## fluorinated monoclinic HfO₂(-111) surface (18.3 F/nm²), surface Hf atom (bonded to 4 F and 4 O; 2.2 Å below the adsorbate-free surface's top heavy atom) beside intact adsorbed Mo(CO)6, adsorbed at an areal density of 0.76/nm²
r²SCAN ΔSCF on r²SCAN+rVV10 geometries results
remark: its lab check passed, but had no case like this; the surface is metastable, as it has a lower form; its calibration, in a metal, may not carry over; a bond of the surface opens; less sure, as electrons probably drifted into a level that the hole pulls down; less sure for a transition metal in a compound
Hf 4f7/2 BE (vs. E_vac of the adsorbate-free surface, one-point calibration to experiment): 24.78 eV

## an extra Al atom in amorphous SiOₓ with x = 1.5, Fermi level at mid-gap
DD-PBE0 on r²SCAN geometries results
remark: not checked against measurements; the glass is a bond-switching model; no lower charge was tried
stable charge state q: 0.00 e

## RuSi [Pm-3m], free-standing 0.57 nm diameter [100] nanowire, 6 atoms per repeat, as Ru3Si3
PBEsol + non-self-consistent spin-orbit coupling on rescaled r²SCAN geometries results
Fermi-level DOS per atom: 0.587 states/(eV atom)

## substitutional Bi on the S site in freestanding 1T-SnS₂ monolayer
HSE06 results
remark: a lower bound, as the guest's own compounds aren't counted; not checked against measurements
ΔHf(q = 0), Sn-rich, Bi referenced to its elemental solid: 1.67 eV
ΔHf(q = 0), S-rich, Bi referenced to its elemental solid: 2.35 eV

## gaseous WSCl, name: chlorosulfidotungsten
r²SCAN-D4//ωB97X-D3(BJ) results
remark: not checked against measurements
ionization energy without geometry relaxation: 8.91 eV
IP_ad: 8.21 eV
E(neutral) − E(anion) with both at the neutral equilibrium geometry: 1.62 eV

## 3C-SiC, Mo at the C position (Mo_C), charge state +2, off-center Mo, free-carrier scattering neglected, defect concentration 1×10²⁰ cm⁻³, 300 K, RTA
HSE06 (partly with r²SCAN force constants) + T-matrix and Boltzmann transport results
remark: the same calculation in r2SCAN missed its lab check on dopants that give free carriers; the defect's scattering is probably a little low; may not be converged in the phonon mesh; from a small supercell, whose images affect the defect strongly
phonon frequency at 50% thermal conductivity accumulation: 1.9 THz
mean free path below which phonons carry 50% of the heat: 2700 nm

## *NH₃ → *NH₂ + *H on Ir(111) predosed with fluorine to 7.8 atoms nm⁻², surface cell area 1.03 nm²
optB88-vdW//rev-vdW-DF2 results
remark: the same calculation in rev-vdW-DF2 missed its lab check on clean surfaces' barriers; any barrier to entering the layer is left out
apparent activation energy relative to the gas-phase reactant: -0.57 eV

## amorphous In-Zn oxide (In:Zn = 5:1), O atom (bonded to 4 In at 2.16 to 2.34 Å), defect-free, quenched sample 1
r²SCAN with semicore states results
remark: such values missed their lab check; a learned potential made the glass
¹⁷O NMR quadrupolar coupling parameter C_Q: 1.02 MHz

## amorphous-state AlOF, reaction Al(OCH3)* + F* + Si(CH3)3(OCH3)(g) → Al(OCH3)2* + SiF(CH3)3(g) at a top Al atom (originally bonded to 4 F and 2 O), reconstructed surface, 1.39 nm² cell
rev-vdW-DF2//r²SCAN+rVV10 results
remark: not checked against measurements; one site of one small amorphous model
ligand uptake energy (negative = exothermic): -0.54 eV

## clean Mo(110), C atom (in C10H14CuO4; bonded to H and 2 C, and to Mo of the surface) of the adsorbed product of the step Cu(acac)2 → Cu(acac)* + acac*, adsorbed at an areal density of 0.89/nm²
r²SCAN ΔSCF on r²SCAN+rVV10 geometries results
remark: its lab check passed, but had no case like this; the product may have lower forms
Fermi-referenced C 1s XPS binding energy calibrated to a single measured peak: 284.17 eV

## TiO₂ (anatase, 12 f.u.) with 1 of the Ti sites occupied by Be and 1 of the O sites vacant, most stable of the configurations considered, cell and ions relaxed without stress, Cm (No. 8), a ≤ b along the ideal anatase axes
PBEsol results
remark: not checked against measurements
lattice parameter a: 3.678 angstrom
lattice parameter b: 3.780 angstrom
c-axis length: 9.728 angstrom
volume per formula unit: 33.80 Å^3
max. cell-angle deviation from 90°: 1.5 deg

## H_i defect in amorphous Ga-Zn oxide, cation ratio Ga:Zn = 5:1
HISS results
remark: a learned potential made the glass; not checked against measurements; some of its traps are shallow in r2SCAN, and may ionise in a larger cell
SD of the (+1/-1) CTL over sites: 0.17 eV
site-to-site variation (standard deviation) of the +1/-1 level, after any energetically favorable hop at each charge: 0.18 eV

## gaseous Pt(MeCp)Me2, name: dimethyl(methylcyclopentadienyl)platinum
ωB97M-V without VV10//ωB97X-D3(BJ) results
net dipole moment: 2.76 D

## reaction NiCp(NO)* → Ni(cyclo[CCHCHCHCH])(NO)* + H* on Si-terminated NiSi2(111)
RPBE//rev-vdW-DF2 results
remark: the barrier may be too low, as DFT didn't follow the whole path
forward barrier Ea,fwd, referenced to the adsorbed reactant: 1.41 eV
apparent activation energy relative to the gas-phase reactant: 1.22 eV

## In-Ga-Zn oxide (amorphous, 1:3:6 metal atomic ratio), Zn atom (bonded to 3 O; 2.64 Å from the defect) at interstitial H (charge +1; as a hydroxyl; nearest metals Zn at 2.4 Å, Ga at 2.5 Å, Zn at 2.6 Å, Zn at 2.8 Å and Zn at 2.9 Å)
HSE06 on r²SCAN geometries results
remark: such values missed their lab check; a learned potential made the glass
zinc-67 quadrupolar coupling C_Q: 58.1 MHz

## aqueous Sn(OH)3-OSi(OH)3, before any attack on the bond shown by the dash
ωB97M-V/SMD//B3LYP-D4 results
Wiberg bond index of the Sn–O bond to the leaving group: 0.63
IAO net charge q(Sn) of the central atom: 2.06 e
IAO charge on the leaving O: -1.03 e
HOMO energy: -11.236 eV
lowest unoccupied molecular orbital (LUMO) energy (state may be diffuse): -0.272 eV